* CoFe2 (Cmmm, orthorhombic): r2SCAN volume-specific absorption cross-section σ_abs/V of a small sphere in H₂O (400–700 nm) 13 μm²/μm³, volume-specific absorption cross-section σ_abs/V of a small sphere in H₂O (700–1350 nm) 5.7 μm²/μm³
* CaIrZnSn (C2/m): r2SCAN volume-specific absorption cross-section σ_abs/V of a small sphere in H₂O (400–700 nm) 22 μm²/μm³, volume-specific absorption cross-section σ_abs/V of a small sphere in H₂O (700–1350 nm) 5.8 μm²/μm³
* AuPdZrHf (P4mm, tetragonal): r2SCAN volume-specific absorption cross-section σ_abs/V of a small sphere in H₂O (400–700 nm) 13 μm²/μm³, volume-specific absorption cross-section σ_abs/V of a small sphere in H₂O (700–1350 nm) 5.6 μm²/μm³
* AuV2N (R-3m, rhombohedral): r2SCAN volume-specific absorption cross-section σ_abs/V of a small sphere in H₂O (400–700 nm) 14 μm²/μm³, volume-specific absorption cross-section σ_abs/V of a small sphere in H₂O (700–1350 nm) 4.3 μm²/μm³
* In3AuPtSc3 (P-6, hexagonal): r2SCAN volume-specific absorption cross-section σ_abs/V of a small sphere in H₂O (400–700 nm) 17 μm²/μm³, volume-specific absorption cross-section σ_abs/V of a small sphere in H₂O (700–1350 nm) 4.1 μm²/μm³
* Mg23Ca6 (Fm-3m, cubic): r2SCAN volume-specific absorption cross-section σ_abs/V of a small sphere in H₂O (400–700 nm) 14 μm²/μm³, volume-specific absorption cross-section σ_abs/V of a small sphere in H₂O (700–1350 nm) 2.6 μm²/μm³
* TiLaN2 (P4/nmm, tetragonal): r2SCAN volume-specific absorption cross-section σ_abs/V of a small sphere in H₂O (400–700 nm) 19 μm²/μm³, volume-specific absorption cross-section σ_abs/V of a small sphere in H₂O (700–1350 nm) 9.3 μm²/μm³
* NpSb (P4/mmm): r2SCAN+rVV10 volume-specific absorption cross-section σ_abs/V of a small sphere in H₂O (400–700 nm) 14 μm²/μm³, volume-specific absorption cross-section σ_abs/V of a small sphere in H₂O (700–1350 nm) 6.5 μm²/μm³
* Al5Ca4 (P6_3/mmc, hexagonal): r2SCAN volume-specific absorption cross-section σ_abs/V of a small sphere in H₂O (400–700 nm) 18 μm²/μm³, volume-specific absorption cross-section σ_abs/V of a small sphere in H₂O (700–1350 nm) 5.1 μm²/μm³
* Ca2AuGa2 (C2/m): r2SCAN volume-specific absorption cross-section σ_abs/V of a small sphere in H₂O (400–700 nm) 25 μm²/μm³, volume-specific absorption cross-section σ_abs/V of a small sphere in H₂O (700–1350 nm) 6.7 μm²/μm³
* La4PtAgAu2 (R-3m): r2SCAN volume-specific absorption cross-section σ_abs/V of a small sphere in H₂O (400–700 nm) 27 μm²/μm³, volume-specific absorption cross-section σ_abs/V of a small sphere in H₂O (700–1350 nm) 7.2 μm²/μm³
* La3BC3 (Cmcm, orthorhombic): r2SCAN volume-specific absorption cross-section σ_abs/V of a small sphere in H₂O (400–700 nm) 9.8 μm²/μm³, volume-specific absorption cross-section σ_abs/V of a small sphere in H₂O (700–1350 nm) 3.5 μm²/μm³